junction between SrHfO3 and SrHf0.5Sn0.5O3 on a (001) LaScO3 substrate by a dielectric-dependent hybrid + spin-orbit coupling (remark: this method failed a lab check: barrier for electrons) → band offset CBM(SrHf0.5Sn0.5O3) − CBM(SrHfO3) 0.191 eV
In0.4375Ga0.5625As/In0.6875Al0.3125P on In0.5625Ga0.4375P(001) by HSE06 + spin-orbit coupling → band offset CBM(In0.6875Al0.3125P) − CBM(In0.4375Ga0.5625As) 0.656 eV, band offset VBM(In0.4375Ga0.5625As) − VBM(In0.6875Al0.3125P) 0.695 eV, calculated band gap of In0.4375Ga0.5625As 0.773 eV, calculated band gap of In0.6875Al0.3125P 2.12 eV
junction between GaAs0.5P0.25Sb0.25 and InP on a (001) InP substrate by HSE06 + spin-orbit coupling → band offset CBM(InP) − CBM(GaAs0.5P0.25Sb0.25) -0.0734 eV, band offset VBM(GaAs0.5P0.25Sb0.25) − VBM(InP) 0.733 eV, calculated band gap of GaAs0.5P0.25Sb0.25 0.724 eV, calculated band gap of InP 1.38 eV
GaAs0.875P0.125/Al0.6875Ga0.3125As0.125P0.875 on GaAs(001) by HSE06 + spin-orbit coupling → band offset CBM(Al0.6875Ga0.3125As0.125P0.875) − CBM(GaAs0.875P0.125) -0.200 eV, band offset VBM(GaAs0.875P0.125) − VBM(Al0.6875Ga0.3125As0.125P0.875) 0.632 eV, calculated band gap of GaAs0.875P0.125 1.40 eV, calculated band gap of Al0.6875Ga0.3125As0.125P0.875 1.83 eV
junction between GaAs and GaP on a (110) GaAs0.5625P0.4375 substrate by HSE06 + spin-orbit coupling → band offset CBM(GaP) − CBM(GaAs) 0.130 eV, band offset VBM(GaAs) − VBM(GaP) 0.533 eV, calculated band gap of GaAs 1.42 eV, calculated band gap of GaP 2.08 eV
In0.1875Al0.6875Ga0.125As0.375P0.625/GaAs0.8125P0.1875 on GaAs(001) by HSE06 + spin-orbit coupling → band offset CBM(GaAs0.8125P0.1875) − CBM(In0.1875Al0.6875Ga0.125As0.375P0.625) 0.0437 eV, band offset VBM(In0.1875Al0.6875Ga0.125As0.375P0.625) − VBM(GaAs0.8125P0.1875) -0.576 eV, calculated band gap of In0.1875Al0.6875Ga0.125As0.375P0.625 1.99 eV, calculated band gap of GaAs0.8125P0.1875 1.46 eV
PbHfO3/Sr0.5Pb0.5HfO3 on Ba0.5Ca0.5HfO3(001) by a dielectric-dependent hybrid + spin-orbit coupling (remark: this method failed a lab check: barrier for electrons) → band offset CBM(Sr0.5Pb0.5HfO3) − CBM(PbHfO3) 0.709 eV
junction between InGaAs (In fraction 0.1875) and In0.1875Al0.1875Ga0.625As on a (001) GaAs substrate by HSE06 + spin-orbit coupling → band offset CBM(In0.1875Al0.1875Ga0.625As) − CBM(In0.1875Ga0.8125As) 0.199 eV, band offset VBM(In0.1875Ga0.8125As) − VBM(In0.1875Al0.1875Ga0.625As) 0.102 eV, calculated band gap of In0.1875Ga0.8125As 1.03 eV, calculated band gap of In0.1875Al0.1875Ga0.625As 1.34 eV